{"compound": "Ta2V3Mo3", "space_group": "Immm", "method": "r2SCAN meta-GGA", "bare plasma frequency ωpl [eV]": 6.45, "vF,rms [×10⁵ m/s]": 5.11, "λ × ρ0 [×10⁻¹⁶ Ω m²]": 6.51, "lowest Drude plasma frequency [eV]": 5.55, "maximum plasma frequency [eV]": 7.39, "resistivity scaling figure of merit ρλ for the best axis [×10⁻¹⁶ Ω m²]": 5.08}
{"compound": "Ca5Ag4Ga", "space_group": "P4/mmm", "method": "r2SCAN meta-GGA", "bare plasma frequency ωpl [eV]": 5.25, "vF,rms [×10⁵ m/s]": 6.64, "λ × ρ0 [×10⁻¹⁶ Ω m²]": 13.3, "lowest Drude plasma frequency [eV]": 4.41, "maximum plasma frequency [eV]": 5.62, "resistivity scaling figure of merit ρλ for the best axis [×10⁻¹⁶ Ω m²]": 11.2}